Simulation summary

When a C interstitial defect (C_i) in Bi3SbTe6 (#166) (atomically ordered alloy) is calculated with DD-RSH-CAM, the d_min(C–Sb), q = +4 is 2.20 Å, the d_min(C–Te), q = +1 is 2.07 Å and the d_min(C–Te), q = -2 is 2.11 Å.